Computed values

Q: What does DD-RSH-CAM give for substitutional germanium on the selenium site in clausthalite (lead(II) selenide) (remark: this charge state isn't settled)?
A: The dNN(Ge–Se) at q = +4 is 2.52 Å, the displacement of Ge from the lattice site in charge state +4 is 2.39 Å, the dNN(Ge–Pb) at q = -2 is 2.90 Å and the displacement of Ge from the lattice site in charge state -2 is 0.00 Å.